DFT results

1. 1T-platinum(IV) selenide, +0.5% axial strain in the [112̄0] direction: vdW-DF2 density of electronic states g(E) within roughly 0.2 eV on either side of the Fermi level 0.099 states/eV per atom, ΔE vs. the undeformed cell 0.233 meV/atom, uniaxial normal stress (compression negative) 0.401 GPa
2. Nb3Mo3AgAl [R3]: r2SCAN density of electronic states g(E) within roughly 0.2 eV on either side of the Fermi level 1.002 states/eV per atom
3. cubic nickel disilicide [Fm3̄m, cubic]: vdW-DF-C09 density of electronic states g(E) within roughly 0.2 eV on either side of the Fermi level 0.293 states/eV per atom, avg. Fermi velocity v_F 6.919 10⁵ m/s
4. tetragonal BaMnGa₂Ge [P4/mmm, tetragonal], (100) in-plane biaxial strain of +2.4%: WC density of electronic states g(E) within roughly 0.2 eV on either side of the Fermi level 0.450 states/eV per atom, ΔE vs. the undeformed cell 15.41 meV/atom, average in-plane normal stress (+ tensile, − compressive) 4.644 GPa
5. CdAlF6 [R-3]: HSE06 density of electronic states g(E) within roughly 0.2 eV on either side of the Fermi level 0.639 states/eV per atom
6. AuZn5 [P-62m]: LDA density of electronic states g(E) within roughly 0.2 eV on either side of the Fermi level 0.165 states/eV per atom
7. orthorhombic NiO₂F [C222₁, orthorhombic]: HSE06 density of electronic states g(E) within roughly 0.2 eV on either side of the Fermi level 0.363 states/eV per atom
8. cubic BaZn [Pm3̄m, cubic]: r2SCAN+SOC density of electronic states g(E) within roughly 0.2 eV on either side of the Fermi level 0.757 states/eV per atom, avg. Fermi velocity v_F 6.225 10⁵ m/s
9. tetragonal BaZn₂GeGa [I4mm, tetragonal]: LDA (VWN) density of electronic states g(E) within roughly 0.2 eV on either side of the Fermi level 0.325 states/eV per atom
10. ZrTaSi [I4/mmm]: SG4 density of electronic states g(E) within roughly 0.2 eV on either side of the Fermi level 0.499 states/eV per atom, Voigt–Reuss–Hill shear modulus 67.16 GPa, VRH Young's modulus 177.5 GPa, second-order elastic constant C11 213.3 GPa, second-order elastic constant C12 191.2 GPa, second-order elastic constant C13 84.83 GPa
11. hexagonal MoRu₂ [P6₃/mmc, hexagonal]: HSE06 density of electronic states g(E) within roughly 0.2 eV on either side of the Fermi level 0.738 states/eV per atom
12. AuNiTe2 [R-3m], on the lattice of AgNiTe2: PBEsol density of electronic states g(E) within roughly 0.2 eV on either side of the Fermi level 0.605 states/eV per atom, avg. Fermi velocity v_F 6.841 10⁵ m/s, direction-averaged Drude plasma frequency 6.676 eV, basal-plane Drude plasma energy ħω_p 7.079 eV, Drude ħω_p (c-axis component) 5.788 eV, (ρλ)_avg over directions 9.090 10⁻¹⁶ Ω m²